Simulation summary

| compound | space group | system | theory | remark | result |
|---|---|---|---|---|---|
| polar Pca2₁ HfO2 containing Ba on 3.12% of cation sites together with compensating O-site vacancies on 1.56% of O sites | - | film orientation (111), -3% biaxial strain, Hf31BaO63 simulation cell, one quasi-random structure | DFT-LDA | not checked against measurements | average low-frequency dielectric constant at constant strain 20.5; clamped out-of-plane dielectric constant of the film (static) 22.2; ⟨ε_∞⟩ 5.18; low-frequency dielectric constant along [100], the long axis, at constant strain 18.1; ε_b at fixed strain (static) 20.9; ε_33^S (static, polar axis c) 22.5 |
| gas-phase ion-pair formation e⁻ + HfCl2(OEt) → HfCl(OEt)⁺ + Cl⁻ + e⁻ | - | - | CCSD(T)//ωB97X-D3(BJ) | not checked against measurements | thermodynamic energy threshold E_thr at 0 K 8.39 eV |
| diamond cubic silicon | - | substitutional Cr dopant (CrSi), charge -1, spin 3/2, about C3v symmetry, nucleus: Cr with 4 Si at 2.43 Å, part of the defect and with the most spin | DD-PBE0 on HSE06 geometries | transition-metal guests' couplings missed their lab check; the orbital term is left out, and may be large | isotropic ⁵³Cr hyperfine coupling constant 7.90 MHz; b(⁵³Cr) (hyperfine convention A∥ = a_iso + 2b) -3.18 MHz |
| wurtzite AlN with Sc on 16.7% of the cation sites | - | stress-free, one quasi-random Al40Sc8N48 cell, lowest unconstrained path found for polarization reversal in 48 formula units | r2SCAN+rVV10 | not checked against measurements | energy barrier to polarisation reversal, ΔE_b 76.8 meV per formula unit |
| substitutional Cl on the O site in amorphous In-Zn-O (In:Zn = 1:1) | - | O site, originally CN = 3 with r(O–In) = 2.08, 2.12, 2.15 Å, E_C − E_F = 0, w.r.t. ½Cl2 and ½O2 | HSE06 hybrid DFT | a learned potential made the glass; not checked against measurements; one site in one model; may include the glass's own relaxation; includes a lasting rearrangement of the glass | E_f (q = +1) 1.30 eV |
| reaction of adsorbed Zn(C2H5) with adsorbed IrF6 to form adsorbed Zn(C2H5)F and IrF5 on Ir(111) | - | - | optB88-vdW//rev-vdW-DF2 | the same calculation in rev-vdW-DF2 missed its lab check; a lower minimum lies just before the saddle | activation energy relative to the separately adsorbed reactants 0.64 eV |
| aqueous TiF3-OTi(OH)3 + HF2⁻ reaction (Ti–O cleavage, TiO2 cluster model) | - | with 3 extra explicit water molecules and 1 M etchant, route where the new group first attaches to the metal | ωB97M-V/SMD//B3LYP-D4 | this method missed its lab check; includes the metal's uptake of water; the metal may hold too few waters; forms with a further bridge, which can be much lower, were left out | relative Gibbs energy of the pre-reactive complex (25 °C, separated reactants as zero) -29.0 kJ/mol; ΔG at 25 °C from the separated reactants to the first transition state (Ti–F bond formation with hydrogen transfer) -5.0 kJ/mol; Gibbs free energy at 25 °C of intermediate Int1 (after the metal binds a new ligand other than water, before bond cleavage) referenced to the infinitely separated reactants -47.4 kJ/mol; Gibbs energy change from the separated reactants to transition state 2 (formation of the Ti–F bond accompanied by hydrogen transfer) at 25 °C -30.3 kJ/mol; ΔG(IM2) relative to isolated reactants (bond unbroken, new metal-bound group other than H₂O, T = 25 °C) -67.7 kJ/mol; free energy of the H-transfer transition state TS3 relative to the isolated reactants at 25 °C -61.4 kJ/mol |
| a-In-Zn-O (cation ratio In:Zn = 1:3) | - | Zn atom (neighbours O at 1.93, 1.96, 2.16 and 2.30 Å; H at 1.63 Å; nearest metal Zn at 2.55 Å; 1.63 Å from the defect) at interstitial H (charge -1; as H on metal; nearest metals Zn at 1.6 Å, Zn at 1.8 Å, Zn at 1.8 Å, Zn at 2.5 Å and Zn at 3.3 Å) | HSE06 on r2SCAN geometries | such values missed their lab check; a learned potential made the glass; usually not the lowest form at this charge; the sign means little, as η is near 1 | ⁶⁷Zn quadrupolar coupling constant C_Q -23.8 MHz; η (EFG) 0.97 |
| splitting of the SiHF-Si bond by H2O at a (100)-type edge atom of a water-solvated ten-atom silicon cage with dangling bonds saturated by hydrogen | - | model with 3 extra explicit waters, reacting associatively in pure water | ωB97M-V/SMD//B3LYP-D4 | this method missed its lab check | free energy of the product complex with respect to the isolated reactants at 25 °C -62.1 kJ/mol |
| polar orthorhombic zirconia | - | Ca replacing Zr (CaZr) | r2SCAN meta-GGA | - | d_min(Ca–O), q = -1 2.23 angstrom; Ca off-site displacement, q = -1 0.07 angstrom |
| vacuum-separated Hf0.5Zr0.5O2 (111) slab containing 5 cation layers and constructed from the monoclinic structure (space group P21/c) | - | planes occupied alternately by Hf and Zr, each termination modified by 1 × (2 N instead of 3 O) in a 49 Å² cell | LDA on r2SCAN+rVV10 geometries | not checked against measurements | surface energy σ (mean of both faces, relative to the crystal and free NH3 and H2O at 0 K) 3.27 J/m^2; energy above the monoclinic bulk (space group P21/c), with NH3 and H2O referenced to the free molecules at 0 K 998.7 meV per cation; formation energy from the clean slab per 2 N substituted for 3 O (NH3 consumed, H2O released, negative if exothermic) 5.160 eV; magnitude of the vacuum-level offset between the two faces 0.09 eV |
| peroxide defect formed by hole self-trapping (charge state +2) in amorphous In-Ga-Zn-O (In:Ga:Zn = 2:3:1) | - | localized within a few Å of an O site at the valence band maximum, originally coordinated by two Zn (1.92, 1.94 Å) and one In (2.02 Å) | HSE06 hybrid DFT | a learned potential made the glass; not checked against measurements, and a related check on crystals missed; one site in one model | E_c − ε(2+/0) 1.93 eV; ε(2+/0) − E_v 0.90 eV |
| amorphous Al2O3 surface with an OH density of 7.2 nm⁻² | - | reaction PhPO3H2 → C6H6O3P* + H* (by O-H scission; PhPO3H2 = phenylphosphonic acid), supercell area of 1.11 nm² | optB88-vdW//r2SCAN+rVV10 | r2SCAN+rVV10 missed its lab check on barriers; a lower path may exist; one patch of a glass that a learned potential made; other bonds change too; the slab has a lower form | TS energy relative to separated reactants -1.61 eV |
| dissociative attachment process e + VOBr3 → O⁻ + VBr3 in the gas phase | - | - | B2GP-PLYP-D3(BJ)//ωB97X-D3(BJ) | not checked against measurements; the double hybrid and the other functionals disagree; an electronic state is unsure | thermodynamic energy threshold E_thr at 0 K 5.44 eV |
| CuAu-type GaInAs2 | - | vacancy-assisted diffusion of substitutional Sb on As sites, an ordered alloy, path: the lowest for long-range travel, charge +1 | DFT (PBEsol) | a rival form or path lies close; not checked against measurements | migration volume (positive if pressure raises the barrier) -2.2 Å3; strain derivative of the migration barrier for biaxial strain in the (001) plane (tensile positive) 81 meV/%; smallest (signed) strain coefficient of the migration barrier over all orientations, uniaxial tension along tetragonal [100] -4 meV/%; max. dE_m/dε over orientations (uniaxial stress ∥ [100], tetragonal cell, tensile ε > 0) 79 meV/% |
| Sc_i in amorphous Al2O3 | - | net charge +3, mean of the cells | r2SCAN meta-GGA | not checked against measurements; a learned potential made the glass; a lower path may be missing | E_m (10 Å, from lowest-energy site) 3.98 eV |
| Sc adatom on free-standing monolayer h-BN | - | - | HSE06 hybrid DFT | such values missed their lab check | ε(2+/+) − E_v -0.74 eV; CTL (+2/+1) w.r.t. vacuum -7.31 eV; ε(+/0) − E_v 2.59 eV; CTL (+1/0) w.r.t. vacuum -3.98 eV |
| formation of SiCl3 and SiH3Cl from SiCl4 and SiH3 via gas-phase abstraction | - | - | transition-state theory with Eckart tunneling on r2SCAN-D4//ωB97X-D3(BJ) | - | log₁₀[k_∞(100 °C)/(cm³ molec⁻¹ s⁻¹)] -19.2; log₁₀[k_∞(200 °C)/(cm³ molec⁻¹ s⁻¹)] -17.6; log₁₀[k_∞(300 °C)/(cm³ molec⁻¹ s⁻¹)] -16.6; log₁₀[k_∞(400 °C)/(cm³ molec⁻¹ s⁻¹)] -15.9 |
| Heusler AlZrCu2 | Fm-3m | (111) single crystal, transport along [10-1], fully diffuse surface scattering (p = 0) | r2SCAN + a Boltzmann size-effect model | not checked against measurements; its bulk resistivity comes from a calculation that missed its lab check | thin-film resistivity at 295 K and 5 nm thickness 31.5 uOhm cm; thin-film resistivity at 295 K and 10 nm thickness 23.8 uOhm cm; thin-film resistivity at 295 K and 20 nm thickness 20.0 uOhm cm |
| CH3CHCH adsorbed on Al-terminated γ-TiAl(110) | - | - | rev-vdW-DF2 | - | sum of net atomic Bader charges over the adsorbate -1.76 e; work-function difference between the surface with and without the adsorbate, one adsorbate per 1.37 nm² -0.16 eV; highest-frequency harmonic mode of the adsorbate 3002 cm⁻¹ |
| gaseous SnH2(OMe)2 | - | name: dihydridodimethoxotin | ωB97X-D3(BJ) | - | Sn–H distance (center to ligand) 1.697 angstrom; Sn–O distance (center to ligand) 1.957 angstrom; angle between two Sn–H bonds 119 °; smallest H–Sn–O bond angle 105 °; ∠(H–Sn–O)_max 111 °; angle between two Sn–O bonds 106 ° |
| 3R-tantalum carbosulfide | - | geometry optimized at the r²SCAN level | HSE06 + Boltzmann transport with a constant mean free path | not checked against measurements; without dispersion, so weakly bound layers or chains may lie too far apart | relative resistivity change in a transverse magnetic field (orbital effect, averaged over three axes, B times mean free path of 100 T nm) 1.5 %; relative resistivity change in a transverse magnetic field (orbital effect, averaged over three axes, B times mean free path of 1000 T nm) 52 %; three-axis-averaged longitudinal orbital magnetoresistance at Bλ = 100 T·nm 0.97 %; three-axis-averaged longitudinal orbital magnetoresistance at Bλ = 1000 T·nm 27 % |
| BH3* + Cl* → BH2* + HCl* on Rh(111) predosed to 4.0 Cl per nm² | - | A = 1.01 nm² | r2SCAN+rVV10//rev-vdW-DF2 | not checked against measurements; an adsorbed state may be short-lived; the slab's lower magnetic state isn't used | surface reaction energy ΔE, each adsorbate in its own cell 1.09 eV |
| pristine Ru(0001) | - | MoO2Br2 adsorbed, supercell area of 1.01 nm² | r2SCAN+rVV10 | the adsorbed molecule has a nearly broken bond | supercell dipole moment change due to adsorption, positive when the positive end points to the vacuum 0.15 e Å; work function change upon adsorption -0.32 eV; ZPE correction to E_ads 0.00 eV; harmonic ΔS of adsorption at 250 °C and 1 bar -194 J/(mol K) |
| CoSi2(111) (bare, Si-Co-Si termination) | - | Si atom (in Cl5Si2; bonded to 2 Cl and Si, and to Co of the surface) of reacted Si2Cl6 (split into Cl5Si2 (on Co) and Cl (on Co and Si)), adsorption density 0.91 nm⁻² | RPBE ΔSCF on r2SCAN+rVV10 geometries | not checked against measurements; other products may be lower | E_B(Si 2p3/2) + Φ(adsorbate-free surface) − E_B(Si 2p3/2, Si bonded to 3 Cl and Si in Si2Cl6 gas) -3.21 eV |
| the gas-phase dissociative ionization e⁻ + 1-C4F8 → CF2CFCF2CF2⁺ + F + 2 e⁻ | - | parent molecule: octafluoro-1-butene | ωB97M-V//ωB97X-D3(BJ) | - | thermodynamic energy threshold E_thr at 0 K 13.97 eV |
| separation of gas-phase Ru(PH3) into neutral Ru and PH3 fragments | - | - | CCSD(T)//ωB97X-D3(BJ) | not checked against measurements; a species has a lower, rearranged form; an atom's spin-orbit lowering may be too small | BDE at 0 K 1.15 eV |
| the first transition state in the aqueous cleavage of the Ge-S bond of Ge(OH)3-SGeH3 (a cluster model of sulfur-passivated germanium) by OH⁻ | - | 3 further explicit waters, etchant at 1 mol/L, associative path; at this point: Ge-O forms | B3LYP-D4/C-PCM | - | Ge-S bond distance (bond to the leaving group) 2.223 angstrom; magnitude of the imaginary frequency ν‡ 114 cm⁻¹; r(Ge–O, forming) 2.654 angstrom; entering group–reaction centre–leaving group angle 81 ° |
| RP-structured Sr2SnO4 | - | fully relaxed, space group P42/ncm, axes of the ideal Ruddlesden-Popper cell with a ≤ b | DFT (PBEsol) | the same calculation in r2SCAN+rVV10 missed its lab check | frequency of the a-polarised soft phonon 142 cm⁻¹; soft-mode frequency ω_s in the b direction 142 cm⁻¹; soft-mode wavenumber along c 176 cm⁻¹; relative contribution of the soft mode to the lattice dielectric constant along a 0.25; soft-mode share of the b-axis lattice permittivity 0.25; ratio of the soft-mode dielectric strength to the ionic permittivity along c 0.45 |
| silicon–platinum neutral-atom pair in isolation | - | μ < 0 if Pt is δ−, lowest-energy electronic solution found | scalar-relativistic r2SCAN | - | dipole moment at a separation of 1.2 Å -2.11 D; dipole moment at a separation of 1.3 Å -1.33 D; dipole moment at a separation of 1.4 Å -0.88 D; dipole moment at a separation of 1.5 Å -0.62 D; dipole moment at a separation of 1.6 Å -0.49 D; dipole moment at a separation of 1.8 Å -0.51 D |
| a-In-Ga-O (cation ratio In:Ga = 3:1) | - | In atom (neighbours O at 2.08, 2.18, 2.18 and 2.19 Å; H at 1.92 Å; nearest metal In at 3.09 Å; 1.92 Å from the defect) at an O vacancy holding one H (charge +1; as H on metal; the missing O was bonded to 3 In and 1 Ga; nearest metals In at 2.1 Å, In at 2.4 Å, In at 2.5 Å, Ga at 3.2 Å and Ga at 3.4 Å) | HSE06 on r2SCAN geometries | such values missed their lab check, which had only other elements; a learned potential made the glass; includes a lasting rearrangement of the glass | quadrupole coupling constant C_Q of ¹¹⁵In -238 MHz; η (EFG) 0.70 |
| yttrium and niobium co-doped Hf0.5Zr0.5O2, monoclinic P21/c polymorph, 12.5% and 12.5% of cation sites respectively | - | fully relaxed Hf12Zr12Y4Nb4O64 supercell, one special quasi-random structure | r2SCAN meta-GGA | not checked against measurements | shortest pseudocubic lattice parameter 5.150 angstrom; second-longest pseudocubic lattice parameter 5.220 angstrom; longest pseudocubic lattice parameter 5.331 angstrom |